DFT results

| Formula | Symmetry | System | Method | Result | measured |
|---|---|---|---|---|---|
| TiBi2O5 | #36 | - | r2SCAN | magnetic moment 0.0 μB per atom | - |
| HgLiAsO4 | #82 | - | optB86b-vdW | magnetic moment 0.0 μB per atom | - |
| LaZn3Si | I4mm | (110) surface | r2SCAN | surface energy 1.2 J/m² | - |
| Ga16Ir7Sc6 | #225 | - | r2SCAN | magnetic moment 0.0 μB per atom | - |
| Zn3IrBa | #74 | - | r²SCAN+rVV10 | formation energy -0.4 eV per atom | - |
| Sn2Ga2S5 | #33 | - | HSE06 | computed band gap 2.3 eV | Sn2Ga2S5 (orthorhombic): band gap 2.02 eV |
| ZnRhCa4 | #15 | - | r2SCAN | magnetic moment 0.0 μB per atom | - |
| HgCu2SiSe2S2 | #5 | (1 0 0) slab | r2SCAN | ionization energy 5.0 eV | - |
| zinc-blende MgSe | F-43m | (110) surface, atoms: as cut | HSE06, as a correction to r²SCAN+rVV10 | ionisation energy by HSE06 5.83 eV; electron affinity by HSE06 2.16 eV | - |
| inverse perovskite PbBa3O | - | (1 1 0) slab | r²SCAN+rVV10 | surface energy 0.6 J/m² | - |
| RhSbAs | #14 | (1 0 0) slab | r2SCAN | work function 4.9 eV | - |
| Fe3GaSi2 | P4/mmm | - | r2SCAN | shear modulus 145 GPa; Young's modulus 364 GPa | - |
| Hf3Pd12Zn | P4/mmm | - | r2SCAN | magnetic moment 0.0 μB per atom | - |
| Pr3Si2 | #127 | - | r2SCAN | mean energy of a set of vacancies 1.26 eV | - |
| Al2Co | #225 | (1 1 0) slab, spin-unpolarized | r2SCAN | surface energy 1.7 J/m² | - |
| Co7Pt | Fm-3m | dilute Ge solute | r2SCAN | heat of solution of Ge -0.06 eV; heat of solution of Ge at saturation 0.41 eV; change of volume by one atom of Ge 2.7 Å³ | - |